Calculations on rocksalt americium phosphide(0 0 1) (8.4 Å thick) with LDA yield a net magnetic moment μ of 3.00 μB/atom. Calculations on the (10-10) surface of Fe2PtNi (R-3m) (5.3 Å film) with PBEsol yield a net magnetic moment μ of 1.71 μB/atom.